{"compound": "Rb2AgAuTe2", "space_group": "#187", "method": "HSE", "bulk modulus [GPa]": 26}
{"compound": "Ag2PbSnS2Se2", "space_group": "#5", "method": "SevenNet-0 (machine-learned potential)", "bulk modulus [GPa]": 20}
{"compound": "NbCrMo", "space_group": "#74", "method": "GGA-PBEsol", "bulk modulus [GPa]": 239}
{"compound": "SnPtS2Te2", "space_group": "#10", "method": "HSE06+D3(BJ)", "bulk modulus [GPa]": 46}
{"compound": "ordered Sc0.5In0.5Zr2N3", "space_group": "#12", "method": "PET-OMat-S (machine-learned potential)", "bulk modulus [GPa]": 213}
{"compound": "Ti2NbN3", "space_group": "#71", "method": "HSE", "bulk modulus [GPa]": 324}
{"compound": "Zr6AuGa", "space_group": "#200", "method": "SevenNet-l3i5 (machine-learned potential)", "bulk modulus [GPa]": 101}
{"compound": "V3W5", "space_group": "#229", "method": "GGA-PBEsol", "bulk modulus [GPa]": 281}